Computed values

[DFT-r2SCAN] rhombohedral Sc-Zr-Ni compound Sc2ZrNi9 (R-3m): ΔHf = -0.41 eV atom⁻¹
[DFT-r2SCAN] triclinic Cu-Au-Zn compound Cu3AuZn3 (P-1): ΔHf = -0.10 eV atom⁻¹
[r2SCAN+U] triclinic TlMo(AsO4)2 (P-1): ΔHf = -1.49 eV atom⁻¹
[DFT-r2SCAN] orthorhombic sodium platinum uranium selenide (NaPtUSe3) (Cmcm): ΔHf = -1.17 eV atom⁻¹
[DFT-r2SCAN] Zn4Ta2O9 (P-3c1): ΔHf = -2.30 eV atom⁻¹
[DFT-r2SCAN] Y7Au2S2 (Imm2): ΔHf = -1.12 eV atom⁻¹
[r2SCAN+rVV10] trigonal sodium lead magnesium chloride (NaPbMgCl6) (P-31c): ΔHf = -1.67 eV atom⁻¹
[r2SCAN+rVV10] La3AuSnSe7 (P63): ΔHf = -1.63 eV atom⁻¹
[r2SCAN+rVV10] orthorhombic cesium copper protactinium telluride (CsCuPaTe3) (Cmcm): ΔHf = -1.00 eV atom⁻¹
[r2SCAN+rVV10] monoclinic thallium dysprosium thulium selenide (Tl3DyTm2Se6) (C2/m): ΔHf = -1.60 eV atom⁻¹
[DFT-r2SCAN] triclinic RbGaAs2O7 (P-1): ΔHf = -1.68 eV atom⁻¹
[r2SCAN+rVV10] orthorhombic RuI2Br (Amm2): ΔHf = -0.22 eV atom⁻¹
[r2SCAN+rVV10] tetragonal strontium mercury bromide (SrHgBr4) (I4_1/a): ΔHf = -1.46 eV atom⁻¹
[r2SCAN+rVV10] rhombohedral strontium silver nitride (Sr2AgN) (R3m): ΔHf = -0.50 eV atom⁻¹
[DFT-r2SCAN] orthorhombic Fe-Rh-Pt compound FeRh5Pt6 (Immm): ΔHf = -0.10 eV atom⁻¹
[r2SCAN+rVV10] Rb2LiNbS4 (Fddd): ΔHf = -1.41 eV atom⁻¹
[DFT-r2SCAN] orthorhombic Ba-Pt-Zn compound Ba3Pt2Zn9 (Immm): ΔHf = -0.36 eV atom⁻¹
[DFT-r2SCAN] tetragonal Fe-Pt-Ga compound Fe2PtGa (P4/mmm): ΔHf = -0.32 eV atom⁻¹
[DFT-r2SCAN] hexagonal cerium gold silicide (CeAuSi) (P-6m2): ΔHf = -0.86 eV atom⁻¹
[DFT-r2SCAN] tetragonal cesium neptunium fluoride (Cs2NpF8) (I4/mmm): ΔHf = -3.21 eV atom⁻¹
[r2SCAN+rVV10] orthorhombic AlBr2Cl (Amm2): ΔHf = -1.39 eV atom⁻¹
[DFT-r2SCAN] tetragonal Y-Pd-Ga compound YPd6Ga (P4/mmm): ΔHf = -0.67 eV atom⁻¹
[DFT-r2SCAN] PdAg4Sn (C2/m): ΔHf = -0.07 eV atom⁻¹
[DFT-r2SCAN] trigonal Y-Rh-Cu compound Y3Rh2Cu (P-3m1): ΔHf = -0.66 eV atom⁻¹